First-principles data

RPBE//rev-vdW-DF2 predicts that CH3 on CH2CHCHCH2-precovered Ru(0001) (2.0 CH2CHCHCH2/nm²) (1.02 nm² cell) (remark: the same calculation in rev-vdW-DF2 missed its lab check on clean surfaces) has an adsorption energy (negative if bound) of -1.47 eV and a change in adsorption energy from the clean surface (positive if weaker) of 0.31 eV.
rev-vdW-DF2 gives Co(Me-amd)2 adsorbed on Co/Si-terminated CoSi(100) precovered with 20.5 Co per nm² (1.56 nm² cell, Me-amd: N,N'-dimethylacetamidinate) (remark: this method missed its lab check on clean surfaces) an adsorption energy (negative if bound) of -5.41 eV and a change in adsorption energy from the clean surface (positive if weaker) of -0.55 eV.